TiMoCN (P4mm) (on the lattice of TiNbCN) was studied in revTPSS, where its density of states within about 0.2 eV of the Fermi level equals 0.589 states/eV per atom.
TaNbSi2As2 (P4mm) was studied in r²SCAN, where its density of states within about 0.2 eV of the Fermi level equals 0.215 states/eV per atom, its Drude plasma energy (mean over directions) equals 2.281 eV, its Drude plasma energy (in the basal plane) equals 2.255 eV, its Drude plasma energy (along c) equals 2.334 eV, its resistivity times mean free path, ρλ (mean over directions) equals 43.28 10⁻¹⁶ Ω m² and its resistivity times mean free path, ρλ (in the basal plane) equals 42.46 10⁻¹⁶ Ω m².
Within HISS, CaNi3ZnAl (P2/m) (-0.5% uniaxial strain along [100]) is found to have a density of states within about 0.2 eV of the Fermi level of 0.360 states/eV per atom, an energy relative to the unstrained cell of 0.124 meV/atom and a uniaxial stress, positive in tension of -0.598 GPa.
Pd2B (Pnnm) (-2.4% biaxial strain in the (100) plane) was studied in r²SCAN, where its density of states within about 0.2 eV of the Fermi level equals 0.254 states/eV per atom, its energy relative to the unstrained cell equals 7.835 meV/atom and its mean in-plane stress, positive in tension equals -4.225 GPa.